NiMnF6 (R-3) by HSE06 -> largest atomic moment 2.56 μB, magnetisation 0.60 T, lead of parallel spins over the best other order 11 meV per magnetic atom [measured: saturation moment per atom 0.569 μB (LiSbF6 type, 4.2 K, magnetization vs 1/H)]
LaNi3Sn2 (P6/mmm) by r2SCAN -> largest atomic moment 0.32 μB, magnetisation 0.11 T, size of the spin polarisation at Fermi level 14 %, lead of parallel spins over the best other order 2 meV per magnetic atom
tetragonal Cr2CoAl2Si4 (I4/mmm) by r2SCAN -> volume 12 Å³/atom
trigonal La9Ni2Sb8 (P31m) by r2SCAN -> volume 33 Å³/atom
tetragonal VCr3N (P4/mmm) by r2SCAN -> computed band gap 0.0 eV
monoclinic ZrTi2Cl6 (C2/m) by r2SCAN+U+rVV10 -> density 3.22 g/cm³, energy above competing phases 136 meV/atom
tetragonal LaMnO4 (I41/amd) by PBE -> volume 15 Å³/atom
hexagonal NaNbSe2 (P63/mmc) by HSE06 -> computed least direct gap 1.57 eV